Simulation summary

gaseous InCl2(OSiMe3), name: dichloro(trimethylsiloxo)indium / binary-encounter-Bethe (BEB) theory on G0W0 levels//ωB97X-D3(BJ) (remark: not checked against measurements) / total cross section for ionization by electron impact at 12 eV: 0.317 Å² / total cross section for ionization by electron impact at 15 eV: 2.97 Å² / total cross section for ionization by electron impact at 20 eV: 8.85 Å² / total cross section for ionization by electron impact at 30 eV: 16.8 Å² / total cross section for ionization by electron impact at 50 eV: 23.3 Å² / total cross section for ionization by electron impact at 70 eV: 24.7 Å²
vitreous La2Hf2O7, reaction La-O + NH3 → La-NH2 + H-O of one molecule with one La-O bond, at one 2.41 Å bond picked for a low transition state and for a low product, with the attacked La bonded to 6 O, and the leaving O to 1 Hf and 2 La at angles of 86° and 117° to the bond / rev-vdW-DF2 on r²SCAN+rVV10 geometries (remark: the same calculation in r2SCAN+rVV10 missed its lab check on reaction energies; a learned potential made the glass; other bonds change too; the search is unsure in glasses with a metal; the energy may include a settling of the glass) / reaction energy relative to the gas-phase molecule and the pristine glass (negative = exothermic): 0.09 eV
PdSi (space group Pnma), free-standing 0.84 nm thick (100) film, 12 atomic layers, both faces Si-terminated and cut 0.97 Å above the next Pd layer, 300 K, current along [001] / r2SCAN meta-GGA (remark: not checked against measurements) / width-normalised ballistic conductance for a chemical potential shift of -0.2 eV: 3.52 G₀/nm / width-normalised ballistic conductance for a chemical potential shift of -0.1 eV: 3.08 G₀/nm / width-normalised ballistic conductance for a chemical potential shift of +0.1 eV: 3.08 G₀/nm / width-normalised ballistic conductance for a chemical potential shift of +0.2 eV: 4.33 G₀/nm
O vacancy in amorphous In–Sn–Zn–O with a cation ratio In:Sn:Zn of 1:1:1 / HISS (remark: a learned potential made the glass; not checked against measurements) / σ_sites of the minimum single-hop vacancy hopping barrier, q = +2: 0.36 eV
clean GaN(10-10), etch step ClF3(g) → ClF (on 1 N) + 2 F (each on 1 Ga) (ClF3 breaking its Cl-F bond), 0.99 nm² cell / HSE06-D3(BJ)//r²SCAN+rVV10 (remark: not checked against measurements; the path was followed in a higher electronic state) / reaction energy from separated reactants to product: -4.79 eV
non-crystalline Ga-Zn oxide of metal composition Ga:Zn = 1:1, O atom (bonded to 3 Ga and 1 Zn; to 3 Ga without the defect; 3.06 Å from the defect) at an O vacancy holding two H (charge 0; as two H on metals; the missing O was bonded to 2 Ga and 1 Zn; nearest metals Ga at 1.8 Å, Ga at 1.9 Å, Zn at 2.4 Å, Zn at 2.6 Å and Ga at 3.4 Å) / LAK on r²SCAN geometries (remark: such values missed their lab check; a learned potential made the glass; includes a lasting rearrangement of the glass; the sign means little, as η is near 1) / ¹⁷O C_Q: 2.06 MHz
aqueous conversion of [La(H3SiO4)(OH)(H2O)6]⁺ (square antiprismatic, singlet, ligand bound by 1 O, protonated at O ×3) to [La(H3SiO4)(OH)(H2O)4]⁺ (octahedral, singlet, ligand bound by 1 O, protonated at O ×3), balanced by liquid water; ligand, in any protonation state: silicate / PBE0-D3(BJ)/SMD//B3LYP-D4 with no outer waters (remark: not checked against measurements) / ΔG⦵ at 25 °C: 15.8 kJ mol⁻¹
bare Ge(100), with buckled dimers (p(2×2)), reaction ZrCp(NMe2)3 → Zr(C5H5)(NMe2)2* + NMe2* (dissociative adsorption), 1.28 nm² cell / r²SCAN+rVV10 (remark: the saddle covers only a later part of the step) / TS distance between the Zr and Ge atoms that become bonded: 2.87 Å / TS distance between the N and Ge atoms that become bonded: 1.94 Å / TS bond length of the Zr–N bond that is cleaved: 3.07 Å / lower bound on the imaginary vibrational wavenumber of the transition state: 32 1/cm
wurtzite AlN (space group P63mc), C on N's site next to Ti on Al's site, charge -1, spin 1/2, about Cs symmetry, nucleus: C with 3 Al at 1.89 to 1.92 Å and 1 Ti at 1.93 Å, part of the defect, 1.93 Å from the atom with the most spin / r²SCAN on HSE06 geometries (remark: in a test radical the isotropic part was over 25% off the all-electron value) / isotropic ¹³C hyperfine coupling constant: -13.3 MHz / dipolar part of the ¹³C hyperfine interaction, (A∥ − A_iso)/2: 1.13 MHz
CH3N(CH3)CHC(CH3)O adsorbed on Al/Cu-terminated η2-CuAl(001) (axes b < c < a) / rev-vdW-DF2 / net QTAIM charge on the adsorbate: -1.00 e / ΔΦ (after minus before adsorption) at one adsorbate per 1.23 nm²: -0.90 eV / largest harmonic frequency of the adsorbed species: 3060 1/cm
interstitial O near the interface of Al2O3 on cation-terminated In0.5Ga0.5As(001), 0.7 Å into the In0.5Ga0.5As from interface 2, the lower cation-terminated (001) face of In0.5Ga0.5As against Al2O3, bonded to 1 Al + 1 Ga + 1 In at charge 0, bonded to 1 Al + 1 Ga at charge -2 / r2SCAN meta-GGA (remark: one site in one model; the defect moves or rebonds away from this site; not converged with the cell's size; the same calculation in HSE06 missed its lab check) / disproportionation energy U_eff for 2 D^q → D^(q+1) + D^(q−1), q = -1: -0.95 eV
non-crystalline In-Ga oxide of metal composition In:Ga = 1:2, O atom (bonded to 3 In at 2.05 to 2.15 Å), defect-free, quenched sample 8 / r2SCAN meta-GGA (remark: such values missed their lab check; a learned potential made the glass) / ¹⁷O C_Q: 5.94 MHz / quadrupolar asymmetry parameter ηQ: 0.24
Cl in a subsurface interstitial site below the Ni-terminated (100) face of Ni2Si in the δ phase, axes b < a < c, 1.9 Cl atoms/nm², most stable site 2.15 to 4.3 Å deep / rev-vdW-DF2 (remark: this method missed its lab check on pure metals; a whole plane shifted sideways, so it may depend on the slab's size; metastable, as a structure with a displaced host atom lies over 1 eV lower) / ΔE vs. Cl(ads): 7.38 eV
GaAs (gallium monoarsenide) (space group F-43m), substitutional P on the As site at the As core of a Lomer dislocation, Burgers vector 1/2⟨110⟩, line along ⟨110⟩, glide plane (001), core structure: 5/7 ring, one defect per 16.0 Å of line / r2SCAN meta-GGA (remark: the crystal between the cell's cores is strongly sheared) / shortest interatomic distance from P in the bulk crystal (charge state 0): 2.39 Å / Löwdin atomic charge on P in the bulk (q = 0): -0.07 e / V_rel in bulk (charge state 0): -5.4 Å³
zinc blende ZnSe (space group F-43m), substitutional Sr impurity at the Zn site (Sr_Zn), with the pure elements as reservoirs / HSE06 hybrid DFT (remark: not converged with the cell's size; not checked against measurements) / formation energy in the +1 charge state with the Fermi level at the valence band maximum: -0.90 eV
Mg-doped cubic BN (F-43m) with 6.25% of the B sites substituted (5.3×10²¹ cm⁻³), periodic array of neutral dopants, at the undoped r2SCAN lattice, no spin-orbit coupling / TASK on r²SCAN geometries (remark: not checked against measurements) / valence band maximum relative to the Fermi level in the undoped crystal with the same hole density and a uniform neutralising background: 0.516 eV